CdZn3S4 (Amm2, #38), lattice parameters set to MgZn3S4 values by HSE06+BSE → refractive index at 589 nm with excitons 2.671